DFT results

Q: What does r2SCAN+rVV10 give for Ibam SiS2(010) on I-42m Cu2CdGeTe4(001)?
A: The ideal work of separation (W_sep) is 0.19 J/m2, the closest atomic contact across the interface is 2.42 Å and the potential step due to the interface dipole is -0.45 eV.

Task: estimate the r2SCAN+rVV10 with HSE06 band edges result for R-3m PtCoO2(0001) on Fm-3m NaH(100) (remark: this method failed a lab check: a barrier's change between two metals on one substrate).
Answer: Schottky barrier to the conduction band 0.53 eV and Schottky barrier to the valence band 4.37 eV

Q: What does r2SCAN+rVV10 give for a B2 TlCl(110)/tetragonal Ga2AsP(100) [zincblende (110)] junction?
A: The ideal work of separation (W_sep) is 0.70 J/m2, the closest atomic contact across the interface is 2.42 Å and the potential step due to the interface dipole is -1.21 eV.

Q: What does r2SCAN+rVV10 with HSE06 band edges give for the MoSSe/WS2 vdW heterojunction?
A: The barrier height for electrons going from WS2 to MoSSe is 0.137 eV.